r²SCAN+U gives vanadyl selenite (VO(SeO₃)) (P2₁/c) (at 300 K) a single-grain lattice thermal conductivity κl (a axis, 100 nm grain) of 1.8 W m-1 K-1, a b-axis lattice thermal conductivity of a single 100 nm grain of 3.0 W m-1 K-1 and a κL along c in a single 100 nm grain of 3.5 W m-1 K-1. r2SCAN meta-GGA gives double perovskite Sr₂LuRuO₆ (at 300 K) a single-grain lattice thermal conductivity κl (a axis, 100 nm grain) of 2.5 W m-1 K-1, a b-axis lattice thermal conductivity of a single 100 nm grain of 2.5 W m-1 K-1 and a κL along c in a single 100 nm grain of 2.5 W m-1 K-1. r²SCAN+rVV10 gives RhTe6Br3 (R-3c) (at 300 K) a single-grain lattice thermal conductivity κl (a axis, 100 nm grain) of 0.38 W m-1 K-1, a b-axis lattice thermal conductivity of a single 100 nm grain of 0.38 W m-1 K-1 and a κL along c in a single 100 nm grain of 1.7 W m-1 K-1. r2SCAN meta-GGA predicts that SrZrGeO₅ (C2/c) (at 300 K) has a single-grain lattice thermal conductivity κl (a axis, 100 nm grain) of 2.0 W m-1 K-1, a b-axis lattice thermal conductivity of a single 100 nm grain of 1.7 W m-1 K-1 and a κL along c in a single 100 nm grain of 2.0 W m-1 K-1. r²SCAN+rVV10 predicts that magnesium gallium selenide (MgGa₂Se₄) (R3̄m) (at 600 K) has a single-grain lattice thermal conductivity κl (a axis, 100 nm grain) of 4.2 W m-1 K-1, a b-axis lattice thermal conductivity of a single 100 nm grain of 4.2 W m-1 K-1 and a κL along c in a single 100 nm grain of 0.50 W m-1 K-1. r²SCAN+rVV10 gives In₂TeS₂ (I4₁md) (at 300 K) a single-grain lattice thermal conductivity κl (a axis, 100 nm grain) of 1.1 W m-1 K-1, a b-axis lattice thermal conductivity of a single 100 nm grain of 1.1 W m-1 K-1 and a κL along c in a single 100 nm grain of 1.0 W m-1 K-1. r2SCAN meta-GGA predicts that K₂Zn(SeO₃)₂ (R3̄m) (at 300 K) has a single-grain lattice thermal conductivity κl (a axis, 100 nm grain) of 1.9 W m-1 K-1, a b-axis lattice thermal conductivity of a single 100 nm grain of 1.9 W m-1 K-1 and a κL along c in a single 100 nm grain of 0.96 W m-1 K-1. r²SCAN+rVV10 gives BaGaAlS4 (P4/nbm) (at 300 K) a single-grain lattice thermal conductivity κl (a axis, 100 nm grain) of 1.7 W m-1 K-1, a b-axis lattice thermal conductivity of a single 100 nm grain of 1.7 W m-1 K-1 and a κL along c in a single 100 nm grain of 5.7 W m-1 K-1. r2SCAN meta-GGA gives Eu₅Ru₂O₁₂ (C2/m) (at 600 K) a single-grain lattice thermal conductivity κl (a axis, 100 nm grain) of 2.9 W m-1 K-1, a b-axis lattice thermal conductivity of a single 100 nm grain of 4.1 W m-1 K-1 and a κL along c in a single 100 nm grain of 2.4 W m-1 K-1. r2SCAN meta-GGA gives calcium ferrite-type strontium scandate (at 600 K) a single-grain lattice thermal conductivity κl (a axis, 100 nm grain) of 2.3 W m-1 K-1, a b-axis lattice thermal conductivity of a single 100 nm grain of 4.9 W m-1 K-1 and a κL along c in a single 100 nm grain of 2.2 W m-1 K-1. r2SCAN meta-GGA predicts that La2SiO5 (P21/c) (at 600 K) has a single-grain lattice thermal conductivity κl (a axis, 100 nm grain) of 1.3 W m-1 K-1, a b-axis lattice thermal conductivity of a single 100 nm grain of 1.2 W m-1 K-1 and a κL along c in a single 100 nm grain of 1.1 W m-1 K-1. r²SCAN+rVV10 gives Ba₂SnTe₂S₂ (P2₁/m) (at 300 K) a single-grain lattice thermal conductivity κl (a axis, 100 nm grain) of 0.54 W m-1 K-1, a b-axis lattice thermal conductivity of a single 100 nm grain of 0.68 W m-1 K-1 and a κL along c in a single 100 nm grain of 0.63 W m-1 K-1.